First-principles data

monoclinic HfO2 (P21/c), N on O's site next to N on O's site, charge +2, spin 1, on the O site with 3 Hf at a mean 2.08 Å and the O site with 3 Hf at a mean 2.08 Å, about C1 symmetry, nucleus: Hf with 6 O at 2.03 to 2.27 Å and 1 N at 2.33 Å, 3.11 Å from the atom with the most spin, mean of 2 alike by PBEsol on HSE06 geometries -> ∫(ρ↑ − ρ↓) dV over the atom's Voronoi cell 0.045 electrons
TiSi (Pnma), free-standing 0.42 nm diameter [100] nanowire, 6 atoms per repeat, as Ti3Si3 by DFT (r2SCAN) (remark: partly reconstructed from the ideal cut; magnetic here, unlike the bulk, perhaps spuriously) -> largest atomic moment, m_max 0.87 μ_B, lowest signed atom-resolved magnetic moment (positive along the largest moment) -0.10 μ_B, sum of local magnetic moments per 6-atom cell 1.80 μ_B
4H-SiC (P63mc), P on C's site next to interstitial H, 4H polytype, charge 0, Cs symmetry, local vibrational mode: the 3rd highest of 3 by DFT (r2SCAN) -> proportion of the vibrational mode's kinetic energy localised on the hydrogen of the defect 0.94, angle between the c axis and the displacement of the defect H atom 19 °
AlH(CH3)2_ad on the NiAl(110) facet terminated by both Al and Ni and already bearing CO at a surface density of 8.5 nm⁻², slab area 0.94 × 10⁻¹⁴ cm² per cell by rev-vdW-DF2 -> shortest H-Al distance (adsorbate H, surface Al) 1.76 angstrom, maximum Al-C bond length within the adsorbate 1.96 angstrom, Al-H bond length of the adsorbed species 1.77 angstrom
amorphous MgSiO3, reaction Si-O + H2O → Si-OH + H-O of one molecule with one Si-O bond, at one 1.6 Å bond picked for a low transition state, with the attacked Si bonded to 4 O, and the leaving O to 1 Si and 3 Mg at angles of 116°, 118° and 139° to the bond by r²SCAN+rVV10 (remark: not checked against measurements; a learned potential made the glass; other bonds change too; the search is unsure in glasses with a metal; counted from a lower form of the glass) -> relative energy ΔE of the reactant complex (free gas + empty glass = 0) -1.22 eV
isolated slab with 8 metal-atom layers built from bulk ferroelectric Pca21 ZrO2 in the (011) orientation, polar axis along c, 3 O replaced by NH on each surface per 38 Å² cell by HSE06 on r²SCAN+rVV10 geometries (remark: this method missed its lab check; it may have no barrier to the lower form; sensitive to the arrangement of H; only metastable; the k-mesh can miss a band edge) -> ionization energy (IE) from the bulk VBM at the face with positive polarization charge 5.64 eV, ionization energy from the bulk VBM at the negative polar surface 6.75 eV
gaseous Nb(SiH3)Cl4, name: tetrachloro(silyl)niobium by ωB97M-V without VV10//ωB97X-D3(BJ) -> electric dipole moment 0.46 D
CClBrI⁺ formation from gas-phase CFClBrI (e⁻ + CFClBrI → CClBrI⁺ + F + 2e⁻) by PBE0-D3(BJ)//ωB97X-D3(BJ) -> thermochemical threshold at 0 K 11.99 eV
gaseous SiF(OMe), name: fluoro(methoxo)silicon by ωB97X-D3(BJ) -> energy of zero-point vibrations 1.232 eV, lowest harmonic wavenumber ν̃_min 85 cm⁻¹, harmonic wavenumber of the highest-frequency mode 3152 cm⁻¹
silylation channel of the gas-phase WF6 + Si2Cl6 reaction leading to W(SiCl3)F5 + SiCl3F by PW6B95-D3(BJ)//ωB97X-D3(BJ) (remark: not checked against measurements) -> reaction enthalpy ΔH_r (298 K) 22.7 kJ/mol
clean a-InGaZnO4 slab, N atom (bonded to 2 C and Sn) of intact adsorbed Sn(NMe2)4, adsorbed at an areal density of 0.86/nm² by HSE06 ΔSCF on r²SCAN+rVV10 geometries (remark: its lab check passed, but had no case like this; one small patch, and a learned potential made the glass) -> N 1s XPS binding energy referred to the vacuum level of the surface before adsorption and calibrated to a single measured peak 403.73 eV
free-standing (101)-oriented anatase TiO2 film (I41/amd, 4 cation layers thick), before adsorption by one-shot HSE06 on r²SCAN+rVV10 orbitals and geometries (remark: not checked against measurements; one-shot gaps come out too wide in this compound; the k-mesh can miss a band edge) -> χ (bulk CBM, two-surface average) 4.38 eV